Computed values

HSE06 ΔSCF on r²SCAN+rVV10 geometries gives an N atom (in a molecule with no bond to the surface; bonded to C and N; accepting an H bond from O) of intact adsorbed 1,2,4-triazole on hydroxylated α-cristobalite SiO2(101) (single silanols, 4.9 OH/nm²) (areal coverage of 0.61 per square nanometer) (remark: its lab check passed, but had no case like this) a N 1s core ionization energy (relative to the vacuum level of the surface with no adsorbate, calibrated using one experimental peak) of 406.22 eV.

r²SCAN ΔSCF on r²SCAN+rVV10 geometries predicts that a surface N atom (bonded to 2 H and 2 Si; donating 2 H bonds to O; 1.3 Å below the adsorbate-free surface's top heavy atom) beside intact adsorbed HfCl4 on β-Si3N4 (0001) with surface densities of 6.0 nm⁻² for OH and 6.0 nm⁻² for NH (areal coverage of 0.67 per square nanometer) (remark: its lab check passed, but had no case like this; the surface is metastable, as it has a lower form; a bond of the surface opens) has a N 1s core ionization energy (relative to the vacuum level of the surface with no adsorbate, calibrated using one experimental peak) of 405.85 eV, a N 1s core-level shift with respect to the substrate line of 3.03 eV, an initial-state contribution to the N 1s core-level shift relative to the substrate peak of 2.39 eV and a final-state component of the N 1s CLS (referenced to the substrate line) of 0.64 eV.